Formula & System & Method & Result \\
\hline
isolated neutral K–As atom pair & lowest-energy electronic state found & scalar-relativistic r2SCAN & energy of the highest occupied orbital at an internuclear distance of 1.8 Å -3.93 eV; energy of the highest occupied orbital at an internuclear distance of 2 Å -3.82 eV; energy of the highest occupied orbital at an internuclear distance of 2.2 Å -3.38 eV; energy of the highest occupied orbital at an internuclear distance of 2.4 Å -3.15 eV; energy of the highest occupied orbital at an internuclear distance of 2.6 Å -2.96 eV \\
isolated neutral Nb–Ba atom pair & lowest-energy electronic state found & scalar-relativistic r2SCAN & energy of the highest occupied orbital at an internuclear distance of 2.4 Å -2.97 eV; energy of the highest occupied orbital at an internuclear distance of 2.6 Å -2.96 eV \\
isolated neutral Li–F atom pair & lowest-energy electronic state found & scalar-relativistic r2SCAN & energy of the highest occupied orbital at an internuclear distance of 0.6 Å -3.87 eV; energy of the highest occupied orbital at an internuclear distance of 0.7 Å -3.87 eV; energy of the highest occupied orbital at an internuclear distance of 0.8 Å -4.65 eV; energy of the highest occupied orbital at an internuclear distance of 0.9 Å -5.62 eV; energy of the highest occupied orbital at an internuclear distance of 1 Å -6.37 eV; energy of the highest occupied orbital at an internuclear distance of 1.1 Å -6.80 eV \\
In–In pair (neutral atoms, isolated) & lowest-energy electronic state found & scalar-relativistic r2SCAN & energy of the highest occupied orbital at an internuclear distance of 0.8 Å -6.76 eV; energy of the highest occupied orbital at an internuclear distance of 0.9 Å -7.01 eV; energy of the highest occupied orbital at an internuclear distance of 1 Å -7.05 eV; energy of the highest occupied orbital at an internuclear distance of 1.1 Å -5.56 eV; energy of the highest occupied orbital at an internuclear distance of 1.2 Å -5.08 eV; energy of the highest occupied orbital at an internuclear distance of 1.3 Å -5.35 eV \\
isolated neutral Mn–Lu atom pair & lowest-energy electronic state found & scalar-relativistic r2SCAN & energy of the highest occupied orbital at an internuclear distance of 0.3 Å -4.47 eV; energy of the highest occupied orbital at an internuclear distance of 0.35 Å -4.74 eV; energy of the highest occupied orbital at an internuclear distance of 0.4 Å -6.00 eV; energy of the highest occupied orbital at an internuclear distance of 0.45 Å -5.53 eV; energy of the highest occupied orbital at an internuclear distance of 0.5 Å -5.07 eV; energy of the highest occupied orbital at an internuclear distance of 0.6 Å -4.56 eV \\
isolated neutral Sc–Au atom pair & lowest-energy electronic state found & scalar-relativistic r2SCAN & energy of the highest occupied orbital at an internuclear distance of 1.3 Å -3.61 eV; energy of the highest occupied orbital at an internuclear distance of 1.4 Å -3.63 eV; energy of the highest occupied orbital at an internuclear distance of 1.5 Å -3.44 eV; energy of the highest occupied orbital at an internuclear distance of 1.6 Å -3.24 eV; energy of the highest occupied orbital at an internuclear distance of 1.8 Å -2.64 eV; energy of the highest occupied orbital at an internuclear distance of 2 Å -2.86 eV \\
isolated neutral Mg–Ta atom pair & lowest-energy electronic state found & scalar-relativistic r2SCAN & energy of the highest occupied orbital at an internuclear distance of 0.25 Å -4.58 eV; energy of the highest occupied orbital at an internuclear distance of 0.3 Å -4.58 eV; energy of the highest occupied orbital at an internuclear distance of 0.35 Å -4.66 eV; energy of the highest occupied orbital at an internuclear distance of 0.4 Å -4.75 eV; energy of the highest occupied orbital at an internuclear distance of 0.45 Å -4.81 eV; energy of the highest occupied orbital at an internuclear distance of 0.5 Å -4.78 eV \\
isolated neutral Na–Ti atom pair & lowest-energy electronic state found & scalar-relativistic r2SCAN & energy of the highest occupied orbital at an internuclear distance of 0.4 Å -4.21 eV; energy of the highest occupied orbital at an internuclear distance of 0.45 Å -4.62 eV; energy of the highest occupied orbital at an internuclear distance of 0.5 Å -3.74 eV; energy of the highest occupied orbital at an internuclear distance of 0.6 Å -2.83 eV; energy of the highest occupied orbital at an internuclear distance of 0.7 Å -4.30 eV; energy of the highest occupied orbital at an internuclear distance of 0.8 Å -4.23 eV \\
an isolated pair of neutral Ag and Sn atoms & lowest electronic state found & scalar-relativistic r2SCAN & energy of the highest occupied orbital at an internuclear distance of 0.8 Å -5.38 eV; energy of the highest occupied orbital at an internuclear distance of 0.9 Å -6.62 eV; energy of the highest occupied orbital at an internuclear distance of 1 Å -6.32 eV; energy of the highest occupied orbital at an internuclear distance of 1.1 Å -5.23 eV; energy of the highest occupied orbital at an internuclear distance of 1.2 Å -4.82 eV; energy of the highest occupied orbital at an internuclear distance of 1.3 Å -5.26 eV \\
an isolated pair of neutral Ti and Zn atoms & lowest electronic state found & scalar-relativistic r2SCAN & energy of the highest occupied orbital at an internuclear distance of 1.8 Å -3.73 eV; energy of the highest occupied orbital at an internuclear distance of 2 Å -3.78 eV; energy of the highest occupied orbital at an internuclear distance of 2.2 Å -3.71 eV; energy of the highest occupied orbital at an internuclear distance of 2.4 Å -3.55 eV \\
isolated neutral Co–Kr atom pair & lowest-energy electronic state found & scalar-relativistic r2SCAN & energy of the highest occupied orbital at an internuclear distance of 0.25 Å -2.32 eV; energy of the highest occupied orbital at an internuclear distance of 0.3 Å -3.03 eV; energy of the highest occupied orbital at an internuclear distance of 0.35 Å -4.73 eV; energy of the highest occupied orbital at an internuclear distance of 0.4 Å -4.31 eV; energy of the highest occupied orbital at an internuclear distance of 0.45 Å -4.75 eV; energy of the highest occupied orbital at an internuclear distance of 0.5 Å -3.79 eV \\
isolated neutral N–S atom pair & lowest-energy electronic state found & scalar-relativistic r2SCAN & energy of the highest occupied orbital at an internuclear distance of 0.8 Å -3.81 eV; energy of the highest occupied orbital at an internuclear distance of 0.9 Å -3.59 eV; energy of the highest occupied orbital at an internuclear distance of 1 Å -3.66 eV; energy of the highest occupied orbital at an internuclear distance of 1.1 Å -3.86 eV; energy of the highest occupied orbital at an internuclear distance of 1.2 Å -4.16 eV; energy of the highest occupied orbital at an internuclear distance of 1.3 Å -4.52 eV \\
isolated neutral Li–Ta atom pair & lowest-energy electronic state found & scalar-relativistic r2SCAN & energy of the highest occupied orbital at an internuclear distance of 0.4 Å -5.43 eV; energy of the highest occupied orbital at an internuclear distance of 0.45 Å -5.59 eV; energy of the highest occupied orbital at an internuclear distance of 0.5 Å -5.69 eV; energy of the highest occupied orbital at an internuclear distance of 0.6 Å -5.45 eV; energy of the highest occupied orbital at an internuclear distance of 0.7 Å -5.28 eV; energy of the highest occupied orbital at an internuclear distance of 0.8 Å -5.15 eV \\
isolated neutral Ir–Au atom pair & lowest-energy electronic state found & scalar-relativistic r2SCAN & energy of the highest occupied orbital at an internuclear distance of 1.6 Å -4.70 eV; energy of the highest occupied orbital at an internuclear distance of 1.8 Å -4.86 eV; energy of the highest occupied orbital at an internuclear distance of 2 Å -4.74 eV; energy of the highest occupied orbital at an internuclear distance of 2.2 Å -4.94 eV; energy of the highest occupied orbital at an internuclear distance of 2.4 Å -5.09 eV \\
isolated neutral In–Lu atom pair & lowest-energy electronic state found & scalar-relativistic r2SCAN & energy of the highest occupied orbital at an internuclear distance of 1.5 Å -3.92 eV; energy of the highest occupied orbital at an internuclear distance of 1.6 Å -3.83 eV; energy of the highest occupied orbital at an internuclear distance of 1.8 Å -3.62 eV; energy of the highest occupied orbital at an internuclear distance of 2 Å -4.19 eV; energy of the highest occupied orbital at an internuclear distance of 2.2 Å -4.27 eV; energy of the highest occupied orbital at an internuclear distance of 2.4 Å -4.34 eV \\
isolated neutral Sc–Tc atom pair & lowest-energy electronic state found & scalar-relativistic r2SCAN & energy of the highest occupied orbital at an internuclear distance of 0.6 Å -3.39 eV; energy of the highest occupied orbital at an internuclear distance of 0.7 Å -3.20 eV; energy of the highest occupied orbital at an internuclear distance of 0.8 Å -3.70 eV; energy of the highest occupied orbital at an internuclear distance of 0.9 Å -4.71 eV; energy of the highest occupied orbital at an internuclear distance of 1 Å -5.75 eV; energy of the highest occupied orbital at an internuclear distance of 1.1 Å -5.49 eV \\